amorphous SiO2 with 4.1 OH per nm², C atom (in a molecule with no bond to the surface; bonded to 3 H and C) of intact adsorbed BuPO3H2, coverage 0.69 per nm² by HSE06 ΔSCF on r²SCAN+rVV10 geometries (remark: not checked against measurements; one small patch, and a learned potential made the glass; the surface is metastable, as it has a lower form) -> core-level C 1s binding-energy shift (relative to C bonded to 3 H and C in gaseous BuPO3H2) -0.86 eV